[B2GP-PLYP-D3(BJ)//ωB97X-D3(BJ)] the gas-phase ion-pair formation e⁻ + RuClBr → RuBr⁺ + Cl⁻ + e⁻ (remark: not checked against measurements): reaction threshold energy from thermochemistry at 0 K = 8.40 eV
[ωB97X-D3(BJ)] gaseous ZnMe(NMe2), name: (dimethylamido)(methyl)zinc: Zn–C distance (center to ligand) = 1.931 Å, Zn–N distance = 1.816 Å, C–Zn–N valence angle = 180 degrees
[HSE06 + Boltzmann transport with a constant mean free path] MoSi2-type Ti₂Zn [I4/mmm, tetragonal], r2SCAN structure (remark: the same calculation in r2SCAN missed its lab check): 295 K Hall concentration (unsigned, from the mean Hall coefficient) = 10.6 ×10²² cm⁻³, ratio of Hall mobility to mean free path (in nm) at 295 K = 0.493 cm2/V·s
[HSE06] hexagonal La2O3 [P-3m1], Gd on La's site (remark: a charge may not be stable; a further charge may be stable): lowest stable charge state q = -1 e
[LAK on r2SCAN geometries] amorphous mixed oxide of indium, gallium and zinc in the atomic proportions 2:1:1, Zn atom (bonded to 4 O; 3.53 Å from the defect) at an O vacancy holding one H (charge +1; as H on metal; the missing O was bonded to 1 In, 1 Ga and 2 Zn; nearest metals In at 1.9 Å, Zn at 2.0 Å, Zn at 2.1 Å, Ga at 2.2 Å and Ga at 3.6 Å) (remark: such values missed their lab check; a learned potential made the glass): ⁶⁷Zn quadrupolar coupling constant C_Q = 24.6 MHz
[optB86b-vdW on r2SCAN geometries] TiN [Fm-3m], W migration by the vacancy mechanism, on Ti's site, paired with a vacancy of Ti (remark: the same calculation in r2SCAN missed its lab check): extrinsic diffusion activation energy (fixed vacancy concentration) = 4.22 eV
[dielectric-dependent range-separated hybrid r2SCAN] Ga_Se in free-standing monolayer 2H-WSe₂: stable defect charge q (EF = midgap) = 0.00 e, most positive thermodynamically stable charge = 1 e, minimum stable defect charge q_min = -1 e
[ωB97X-D3(BJ)] gaseous YCl2(NCO)⁻, doublet, anion of: dichloro(isocyanato)yttrium: Y Hirshfeld charge = 0.30 e, Hirshfeld charge per Cl atom = -0.39 e, Hirshfeld charge on the isocyanato ligand = -0.51 e, Y Hirshfeld spin population = 0.93, spin population (Hirshfeld) of each chlorine atom = 0.02, Hirshfeld spin population on the isocyanato ligand = 0.03
[optB88-vdW//rev-vdW-DF2] reaction Ti(N(CH3)2)* → Ti(CH3NCH2)* + H* on Si-terminated C49-TiSi2(021) (axes a < c < b) (remark: this method puts whole depositions too far uphill): reaction energy at infinite separation of the adsorbed species = 0.24 eV
[LAK on r2SCAN geometries] amorphous ternary oxide containing indium and gallium in a mole ratio of 1 to 2, In atom (neighbours O at 2.09, 2.11, 2.17 and 2.19 Å; H at 2.03 Å; nearest metal Ga at 2.90 Å; 1.8 Å from the defect) at an O vacancy holding one H (charge 0; as H on metal; the missing O was bonded to 2 In and 1 Ga; nearest metals In at 1.8 Å, Ga at 1.9 Å, In at 2.4 Å, Ga at 3.2 Å and Ga at 3.3 Å) (remark: a learned potential made the glass; it may ionize in a larger cell; this form is never the stable one in HSE06): s-like net spin within the atom's PAW radius = 0.016 electrons, p-projected spin density integrated over the atomic PAW sphere = 0.023 electrons, d-orbital spin population in the atom's PAW sphere = 0.013 electrons
[a collision-limit estimate on ωB97M(2)//PBE0-D3(BJ)] the gas-phase reaction ReO3(NH2) → ReO3 + NH2 (remark: not checked against measurements): log10 of the upper-bound first-order rate constant (s⁻¹) in the high-pressure limit at 200 °C = -24.8, log10 of the upper-bound first-order rate constant (s⁻¹) in the high-pressure limit at 300 °C = -17.4, log10 of the upper-bound first-order rate constant (s⁻¹) in the high-pressure limit at 400 °C = -12.2
[PBEsol + Landauer transport] Al at the Σ3 (112)[1-10] symmetric tilt grain boundary in fcc Cu, substituting for Cu, 3.19 solute atoms per nm² (remark: the same calculation in r2SCAN missed its lab check on pure metals' clean boundaries; may not be converged): segregation-induced change in GB specific resistance = 0.069 fΩ m², specific resistance (resistance × area) = 0.173 fΩ m², average electron reflection coefficient = 16.3 %, specific Landauer conductance (per unit area) = 0.9438 ×10¹⁵ S/m²
[r2SCAN-D4//ωB97X-D3(BJ)] reaction TiF₂(OH)₂(g) → TiF(OH)₂(g) + F(g) (remark: not checked against measurements): 0 K bond dissociation energy = 6.03 eV
[r2SCAN+rVV10] methylated silica glass (SiCOH) with equal numbers of methyl groups and Si atoms (simulation cell Si₂₂C₂₂O₃₃H₆₆), reaction Si-CH3 + H2 → Si-H + CH4 of one molecule with one Si-CH3 bond, at one 1.85 Å bond picked for a low product, with the attacked Si bonded to 3 O and 1 C, and the leaving C to 3 H and 1 Si at angles of 110°, 110° and 113° to the bond (remark: barely checked against measurements; the glass is a bond-switching model; other bonds change too; probably about 0.2 eV too low, to judge by coupled cluster on molecules): energy of the activated complex relative to the free gas and the bare glass = 3.06 eV, ETS − E(lowest state of the molecule beside the bond) = 3.03 eV
[r2SCAN] amorphous mixed oxide of indium, gallium and zinc in the atomic proportions 2:2:1, O atom (bonded to 2 In, 1 Ga and 1 Zn; 3.43 Å from the defect) at interstitial H (charge -1; as H on metal; nearest metals Ga at 1.7 Å, Zn at 1.7 Å, In at 3.0 Å, Ga at 3.0 Å and In at 3.2 Å) (remark: such values missed their lab check; a learned potential made the glass; usually not the lowest form at this charge; includes a lasting rearrangement of the glass): ¹⁷O QCC (C_Q) = 1.74 MHz, electric-field-gradient (EFG) asymmetry η = 0.33
[r2SCAN+rVV10] a free-standing (101) film of 8 cation layers cut from monoclinic (P21/c) HfO2, bare (remark: not checked against measurements): avg. cation Bader charge, cation layer no. 1 from surface, avg. of both faces = 2.55 e, avg. cation Bader charge, cation layer no. 2 from surface, avg. of both faces = 2.64 e, avg. cation Bader charge, cation layer no. 3 from surface, avg. of both faces = 2.65 e, avg. cation Bader charge, cation layer no. 4 from surface, avg. of both faces = 2.65 e
[PBEsol on r2SCAN geometries] Al₂Cu [I4/mcm, tetragonal], V_Al migration, self-diffusion (remark: not checked against measurements; activation energies built on it missed their lab check): barrier to migration parallel to the (110) plane = 0.54 eV, upper limit on the migration energy for diffusion in all three dimensions = 1.05 eV
[ωB97M-V//ωB97X-D3(BJ)] gas-phase dissociation Hf(NEtMe)2⁺ (rearranged) → Hf(NEtMe)⁺ + NEtMe (remark: not checked against measurements): E_diss at 0 K = 4.27 eV
[B2GP-PLYP-D3(BJ)//ωB97X-D3(BJ)] gas-phase dissociative ionization e⁻ + SiCl3(NEtMe) → SiCl3⁺ + NEtMe + 2 e⁻ (remark: not checked against measurements): reaction threshold energy from thermochemistry at 0 K = 11.98 eV
[rev-vdW-DF2] surface reaction CH₃I(a) → CH₃(a) + I(a) on the Si termination of hexagonal MoSi₂(10-11) (remark: this method missed its lab check): forward activation barrier from the adsorbed reactant = 0.61 eV, TS energy vs. gas-phase reactant = 0.10 eV
[r2SCAN] amorphous In-Ga-Zn oxide (In:Ga:Zn = 1:3:2), O atom (bonded to 2 In, 1 Ga and 1 Zn; 3.13 Å from the defect) at an O vacancy (charge +2; the missing O was bonded to 2 In and 1 Zn; nearest metals In at 2.2 Å, In at 2.5 Å, Zn at 2.7 Å, Ga at 3.4 Å and Ga at 3.5 Å) (remark: such values missed their lab check; a learned potential made the glass; includes a lasting rearrangement of the glass): ¹⁷O QCC (C_Q) = -3.47 MHz, electric-field-gradient (EFG) asymmetry η = 0.88
[r2SCAN] Zn-doped wurtzite BeO with Zn on 4.17% of cation sites, stress-free, one quasi-random Be46Zn2O48 cell, single domain (remark: not checked against measurements): elastic tensor component C11 = 438 GPa, elastic tensor component C12 = 126 GPa, elastic tensor component C13 = 93 GPa, elastic tensor component C33 = 475 GPa, elastic tensor component C44 = 138 GPa
[harmonic transition-state theory on RPBE//rev-vdW-DF2] dissociation of adsorbed NHN into adsorbed NH and N on Ir(211): 200 °C forward rate constant, log10(k/s⁻¹) = 2.3, 300 °C forward rate constant, log10(k/s⁻¹) = 4.0, 400 °C forward rate constant, log10(k/s⁻¹) = 5.3, log10 of the reverse rate constant in s⁻¹ at 300 °C, per site at unit coverages = -5.6
[r2SCAN+rVV10] cristobalite-like GeSe2 [I-42d], Fe on Ge's site: distance between Fe and its nearest neighbor Se in the +1 charge state = 2.31 Å, displacement of Fe from the lattice site in charge state +1 = 0.13 Å, distance between Fe and its nearest neighbor Se in the 0 charge state = 2.34 Å, displacement of Fe from the lattice site in charge state 0 = 0.02 Å, distance between Fe and its nearest neighbor Se in the -1 charge state = 2.38 Å, displacement of Fe from the lattice site in charge state -1 = 0.01 Å
[optB88-vdW//rev-vdW-DF2] Al(CH₃)F* → Al(CH₃)* + F* on the Al-terminated Al₃Ti(110) surface (remark: the same calculation in rev-vdW-DF2 missed its lab check): forward activation barrier from the adsorbed reactant = 0.52 eV
[r2SCAN] MgO [Fm-3m, cubic], Feᵢ center: distance between Fe and its nearest neighbor O in the +3 charge state = 1.82 Å, distance between Fe and its nearest neighbor O in the +2 charge state = 1.79 Å, distance between Fe and its nearest neighbor O in the +1 charge state = 1.79 Å, distance between Fe and its nearest neighbor O in the 0 charge state = 1.77 Å
[rev-vdW-DF2//r2SCAN+rVV10] amorphous Ta2O5 with 4.7 OH per nm², reaction C4H10O3P* + H2 → BuPO3H2 + H* at a full inhibitor layer of butylphosphonic acid (bound by BuPO3H2 + OH* → PC4H10O3* + H2O; 4.7 per nm²), 1.27 nm² cell (remark: r2SCAN+rVV10 missed its lab check on layers' densities and losses; one patch of a glass that a learned potential made; the reference surface relaxed to a lower form; the slab has a lower form): activation barrier from the adsorbed state = 0.81 eV, transition-state energy referenced to the reactants at infinite separation = 0.67 eV, reaction energy from the separated reactants to the adsorbed products = 0.62 eV, ΔEr for non-interacting reactants going to non-interacting products = 2.42 eV, energy required to desorb the gaseous product = 1.79 eV
[rev-vdW-DF2] decomposition of adsorbed Mo(C₆H₆)(CO) to adsorbed Mo(CO) and adsorbed C₆H₆ on Mo(110) with 8.0 preadsorbed O atoms per nm², 1.12 nm² cell (remark: this method missed its lab check on clean surfaces' barriers; the barrier may be too high, as the path starts above the reactants' lowest state; the layer rearranges into a higher form than its reference, and a lower one may exist; only an estimate, as no saddle converged; it binds differently on the clean surface): coverage-induced shift of the transition-state energy from its clean-surface value, both relative to the gas phase = 2.74 eV
[HSE06] wurtzite GaN [P63mc], Ta migration by the interstitial mechanism, path: the lowest for long-range travel within one plane, charge +2 (remark: a rival form or path lies close; the supercell may bias an open shell's anisotropy; not checked against measurements): rate of change of the diffusion barrier with equibiaxial tensile strain in the (001) plane = -101 meV/%, smallest signed change in migration barrier per unit tensile strain over all orientations, uniaxial stress along [100] = -92 meV/%, (∂Em/∂ε)_max over orientations, uniaxial stress along [100], tension positive = 68 meV/%
[r2SCAN+rVV10] La/Ta co-doped tetragonal ZrO₂ (P42/nmc) with 6.25% La and 6.25% Ta on the cation sites, clamped to the polar phase's (001) plane at +2% biaxial strain, in its own lowest orientation, one quasi-random Zr28La2Ta2O64 cell (remark: not checked against measurements; the tetragonal cell is distorted, and is tetragonal only on average): mean electronic dielectric constant = 4.99
[RPBE on r2SCAN+rVV10 geometries] one Ni atom on free-standing graphene with a six-atom hole (one ring) whose 6 rim atoms each carry one F (remark: not checked against measurements; a trap on the path costs more to leave): trans-sheet penetration energy barrier measured from the as-landed position = 1.29 eV
[r2SCAN with HSE06 band edges] Si2ON2 [Cmc21], Ir on Si's site (remark: a charge may not be stable; the carriers may be the host's own): highest stable defect charge state = 2 e